Calculated properties

La2LuB3N6 (P-1, #2) by r²SCAN+rVV10 → B0 132 GPa
Rh40Be19Si21 (I4/m, #87) by r²SCAN → B0 255 GPa
Mg4VO5 (C2/m, #12) by r²SCAN+U → B0 170 GPa
BeB2C2 (Pmc21, #26) by r²SCAN → B0 185 GPa
Mn3Ni (P63/mmc, #194) by r²SCAN → B0 114 GPa
RbMnP (P4/nmm, #129) by r²SCAN+rVV10 → B0 29 GPa
Co(IO3)4 (P21, #4) by r²SCAN+U → B0 26 GPa
Al2Mo4O9 (C2/m, #12) by r²SCAN+U → B0 170 GPa
ScTcO4 (I41md, #109) by r²SCAN → B0 211 GPa
PtCrO4 (I41md, #109) by r²SCAN → B0 253 GPa
FeRuTcO6 (C2, #5) by r²SCAN+U → B0 198 GPa
Fe21Ti9O40 (P1, #1) by r²SCAN+U → B0 175 GPa